Computed values

Formula	Theory	Remark	Result
a single Cu adatom on Cu(111) with Ag in a quarter of its top layer	PBEsol	not checked against measurements; the added element's arrangement is assumed	hopping diffusion barrier in the easiest direction 0.455 eV; barrier for exchange with a surface atom 1.084 eV
individual Co adatom on Ru(0001) in the presence of 0.25 ML of coadsorbed C	RPBE	not checked against measurements; the added element's arrangement is assumed	hopping diffusion barrier in the easiest direction 0.634 eV
single Mo adatom on the W_0.75Al_0.25 top layer of W(110)	RPBE	not checked against measurements; the added element's arrangement is assumed	hopping diffusion barrier in the easiest direction 1.502 eV
individual copper adatom on a two-monolayer pseudomorphic tantalum film on Mo(110)	PBEsol	not checked against measurements; the added element's arrangement is assumed	hopping diffusion barrier in the easiest direction 0.307 eV